First-principles data

We ran r2SCAN meta-GGA on the O atom (of those within 4 Å) whose 1s level changes most at an O vacancy (charge +2) in amorphous InGaZnO4 (cooled at 3 K/ps) (remark: such values missed their lab check; a learned potential made the glass; some sites aren't minima in HSE06; some sites include a lasting rearrangement of the glass) and found that its size of the quadrupole coupling C_Q of ¹⁷O (mean over the 3 sites where it's bonded to 1 In, 2 Ga and 1 Zn) is 3.81 MHz, its size of the quadrupole coupling C_Q of ¹⁷O (mean over the 3 sites where it's bonded to 1 In, 1 Ga and 1 Zn) is 4.30 MHz and its size of the quadrupole coupling C_Q of ¹⁷O (mean over the 3 sites where it's bonded to 1 In, 1 Ga and 2 Zn) is 2.59 MHz.